Computed values

[PBEsol] monoclinic Sc6ZrSnO2 in Cm, #8: incompressibility = 90 GPa
[r2SCAN] cubic Mg2Ni in Fm-3m, #225: incompressibility = 58 GPa
[PBEsol] orthorhombic IrGa in Pnma, #62: incompressibility = 190 GPa
[SevenNet-0 (machine-learned potential)] tetragonal NaLaTi2O6 in P4/mmm, #123: incompressibility = 173 GPa
[PBEsol] Fe2Al in P-3m1: incompressibility = 170 GPa
[PBEsol] hexagonal NbTaAl in P6_3/mmc, #194: incompressibility = 177 GPa
[MACE-MPA-0 (machine-learned potential)] ScHf3C2Se2 in P3m1: incompressibility = 157 GPa
[PET-OMat-S (machine-learned potential)] rhombohedral Ga2Al5As2Sb5 in R3m, #160: incompressibility = 51 GPa
[MACE-MPA-0 (machine-learned potential)] Cu2Pd5 in C2/m: incompressibility = 146 GPa
[SevenNet-l3i5 (machine-learned potential)] cubic Mn3Pt in Pm-3n, #223: incompressibility = 121 GPa; vs lab value: Mn3Pt (Pm-3m): bulk modulus = 111 GPa
[PBEsol] Mg2NbN3 in C2/c, on the lattice of Mg2SbN3: incompressibility = 125 GPa
[PBEsol] tetragonal TaW6Ru in P4/mmm, #123: incompressibility = 306 GPa
[PET-OMAD-S (machine-learned potential)] tetragonal Mg4Ag3 in I4/mmm, #139: incompressibility = 59 GPa
[PBEsol] Y2MnNi4As3 in P-4m2: incompressibility = 137 GPa
[SevenNet-l3i5 (machine-learned potential)] hexagonal Zr6RuIn2 in P-62m, #189: incompressibility = 92 GPa
[r2SCAN] HgMg2S2Se in P3m1: incompressibility = 56 GPa
[r2SCAN] orthorhombic W2Ru5Co in Amm2, #38: incompressibility = 327 GPa
[PET-OMat-S (machine-learned potential)] trigonal Pt3Co5Pd2 in P3m1, #156: incompressibility = 195 GPa
[PET-MAD-S 1.6 (machine-learned potential)] scheelite-type CaMoO4 in I4_1/a, #88: incompressibility = 84 GPa; vs lab value: bulk modulus = 81.5 GPa (scheelite, 298 K, isothermal, K' fixed at 4, high-pressure X-ray diffraction)
[r2SCAN] Y3ScGa4O12 in Pm, on the lattice of Y3ScAl4O12: incompressibility = 278 GPa
[MACE-MPA-0 (machine-learned potential)] orthorhombic SrCuCd2F8 in Cmmm, #65: incompressibility = 59 GPa
[PET-OMAD-S (machine-learned potential)] tetragonal BeMg3S4 in I-42m, #121: incompressibility = 63 GPa
[PET-OMat-S (machine-learned potential)] Co6NbSi4 in P-6m2: incompressibility = 210 GPa
[MACE-MPA-0 (machine-learned potential)] cubic Ta2MoFe in Fm-3m, #225: incompressibility = 267 GPa